compound & space group & case & theory & remark & core energy above that of the lowest structure in r2SCAN [eV/Å] \\
\hline
GaP & F-43m & perfect screw dislocation, Burgers vector 1/2⟨110⟩, line along ⟨110⟩, core structure: glide set, reconstructed with a double period, dipole array with cores 19 Å apart & dielectric-dependent r²SCAN hybrid on r²SCAN geometries & the same calculation in r2SCAN missed its lab check; the lowest core is split in two, so its energy depends on the cell & 0.039 \\